Mo((CH3)3CN)2(N(CH3)2)2/H2 thermal ALD process for Mo on Mo(321), doses: 10 Pa for 2 s then 100 Pa for 10 s, with 5 s purges by a mean-field microkinetic model on RPBE//rev-vdW-DF2 (worse than guessing on published processes) (remark: this model missed its lab check; every site acts as a step edge in the model; the model has no sink for the precursor's carbon, so any that stays limits growth; saturation is unsure, as dense layers rebuild the surface; no growth of Mo, with solid Mo2C favoured; that may be false, as this functional puts deposition too far uphill) -> net Mo growth per cycle (200 °C) 0.00 atoms/nm²